Computed values

[PBEsol+U] ZnLuCsF6 in P312, trigonal: mean electron effective mass = 0.56 electron masses
[mBEEF] PtNiBa2O6 in P3m1, trigonal: mean electron effective mass = 2.47 electron masses
[DFT-PBEsol] Ti3La4O12 in R-3, rhombohedral, under biaxial strain of -1% in the (11-20) plane: mean electron effective mass = 1.43 electron masses
[rSCAN] SnS in P2_1/m, monoclinic: mean electron effective mass = 0.21 electron masses [expt.: SnS (Pnma): electron mass 0.45 m_e (density-of-states, approximate)]
[DFT-r2SCAN] Ga2TlAg3Te6 in I-4, tetragonal: mean electron effective mass = 0.04 electron masses
[DFT-HSE06] Ba3MoO6 in C2/m: mean electron effective mass = 0.80 electron masses
[DFT-PBEsol] Li3KH4Se4 in P2, monoclinic: mean electron effective mass = 0.38 electron masses
[rVV10] COSe in R3m, on the lattice of COS (remark: doubtful): mean electron effective mass = 1.18 electron masses
[GLLB-SC] 6H-ZnS in P6_3mc, hexagonal: mean electron effective mass = 0.20 electron masses [expt.: ZnS (phase not stated): electron mass 0.28 m_e (at Γ)]
[DFT-r2SCAN] CuKCsBrCl6 in P4/nmm, tetragonal: mean electron effective mass = 0.38 electron masses
[DFT-PBEsol] WInN3 in Pmc2_1, orthorhombic: mean electron effective mass = 0.51 electron masses
[DFT-r2SCAN] HfSiO4 in P-4m2, tetragonal: mean electron effective mass = 0.37 electron masses